[PBEsol] BiSb₃S₃Te₃ (Imm2), 6 GPa: density of states N(E) averaged over approximately EF ± 0.2 eV = 0.473 states/eV per atom
[HSE06] Hf₂Nb₃Te₄ (Cm), applied [001]–[010] shear of +2.4%: density of states N(E) averaged over approximately EF ± 0.2 eV = 0.316 states/eV per atom
[BEEF-vdW] Zr₂Si₃Ge (Amm2): density of states N(E) averaged over approximately EF ± 0.2 eV = 0.253 states/eV per atom
[HSE12s] TiTeSe2 (Pm), +3.6% uniaxial strain along [100] (remark: doubtful: the average over energy may be far from the value at the Fermi level itself, and can even change the other way): density of states N(E) averaged over approximately EF ± 0.2 eV = 0.107 states/eV per atom
[r2SCAN+rVV10] WSe₂ (R3̄m): density of states N(E) averaged over approximately EF ± 0.2 eV = 0.389 states/eV per atom
[optPBE-vdW] Ni3Au2CuSn2 (Pm), +2.4% uniaxial strain along [100], other dimensions held: density of states N(E) averaged over approximately EF ± 0.2 eV = 0.573 states/eV per atom
[LDA] A15 Nb3Si (Pm-3n), +1.6% uniaxial strain along [001]: density of states N(E) averaged over approximately EF ± 0.2 eV = 1.280 states/eV per atom
[r2SCAN] Mn₂B₂Ga (Cmmm): density of states N(E) averaged over approximately EF ± 0.2 eV = 0.710 states/eV per atom, DOS spin polarization near EF = -19.28 %, maximum local spin moment = 1.926 μ_B
[LDA] IrCo₅ (P6̄2m): density of states N(E) averaged over approximately EF ± 0.2 eV = 1.456 states/eV per atom, DOS spin polarization near EF = 14.84 %, maximum local spin moment = 1.451 μ_B, MAE (positive for easy axis) = -0.053 meV atom⁻¹, Ku = -0.791 MJ/m³, orbital magnetic moment μL of the most magnetic species = 0.074 μ_B
[r2SCAN] CdVO₃ (I4/mcm): density of states N(E) averaged over approximately EF ± 0.2 eV = 0.346 states/eV per atom, DOS spin polarization near EF = 99.99 %, maximum local spin moment = 1.045 μ_B
[LDA] Ca2MgPt4Ge3 (P-4m2), -3% biaxial strain in the (110) plane: density of states N(E) averaged over approximately EF ± 0.2 eV = 0.467 states/eV per atom
[PBEsol] CdRuNi₂C (P4/mmm), ε_[100] = +4.5%, uniaxial: density of states N(E) averaged over approximately EF ± 0.2 eV = 0.467 states/eV per atom, energy difference ΔE with respect to the unstrained lattice = 17.66 meV atom⁻¹, uniaxial stress (tension positive) = 10.20 GPa
[PBEsol] Zr2Nb2CN3 (Imm2): density of states N(E) averaged over approximately EF ± 0.2 eV = 0.493 states/eV per atom
[SCAN] Ru3PtAl4 (R-3m), +1.5% biaxial strain in the (0001) plane (remark: doubtful: the average over energy may be far from the value at the Fermi level itself, and can even change the other way): density of states N(E) averaged over approximately EF ± 0.2 eV = 0.317 states/eV per atom
[PBEsol] LuCo2As2 (I4/mmm): density of states N(E) averaged over approximately EF ± 0.2 eV = 0.473 states/eV per atom, DOS spin polarization near EF = -12.84 %, maximum local spin moment = 0.674 μ_B, Ku = 1.174 MJ/m³, orbital magnetic moment μL of the most magnetic species = 0.049 μ_B, modulus of rigidity (Hill average) = 65.46 GPa
[PBEsol] Zr2Ti2B3 (C2/m), on the lattice of Zr2Ti2C3: density of states N(E) averaged over approximately EF ± 0.2 eV = 0.765 states/eV per atom